Task: estimate the HISS result for a Ge3≡Ge• dangling bond near the GeO2/Ge(110) interface (0.7 Å into the Ge from interface 2) (remark: one site in one model; shallow levels aren't counted).
Answer: stable charge state q for EF = EV (Ge) 0.00 e and q at EF = E_CBM of Ge -1 e

Q: What does hybrid DFT (HSE06) give for a Ge monovacancy near the interface between SiO2 and Ge(001) (2.0 Å into the Ge from interface 1, at a site bonded to 4 Ge) (remark: one site in one model; shallow levels aren't counted)?
A: The stable charge state q for EF = EV (Ge) is 0.00 e and the q at EF = E_CBM of Ge is -2 e.

Q: What does HISS give for a Ge vacancy near the Ge/Si(001) interface with the Ge pseudomorphic (8.0 Å into the Ge from interface 1, at a site bonded to 4 Ge) (remark: one site in one model; shallow levels aren't counted)?
A: The stable charge state q for EF = EV (Ge) is 0.00 e and the q at EF = E_CBM of Ge is -2 e.